{"formula": "Cs2MoBr5I", "sg": "I4mm", "case": "-2.25% biaxial strain in the (001) plane, other dimensions held", "xc": "PBEsol+DMFT", "computed band gap [eV]": 0.00}
{"formula": "BaMn2Pb2", "sg": "I4/mmm", "xc": "vdW-DF-cx", "computed band gap [eV]": 0.00}
{"formula": "YCu2O4 (yttrium copper oxide)", "sg": "I4_1/a", "xc": "vdW-DF2", "computed band gap [eV]": 0.00}
{"formula": "Pb4GaTaO8 (lead gallium tantalum oxide)", "sg": "Cmmm", "case": "at 2 gigapascals", "xc": "HSE06", "computed band gap [eV]": 2.67}